Within PBEsol, Ga on Ta's site at the ⟨100⟩ edge dislocation in Ta (Im-3m) (Burgers vector ⟨100⟩, line along ⟨011⟩, glide plane (011), one defect per 9.3 Å of line) is found to have a nearest-neighbor distance of Ga at the dislocation core of 2.65 Å, a net charge of Ga at the dislocation core from Löwdin population analysis of -0.78 e, a distance of the lowest-energy site from the dislocation core centre of 1.3 Å and a ΔV/V (Voronoi) of its most favorable site in the clean core of -9.6 %.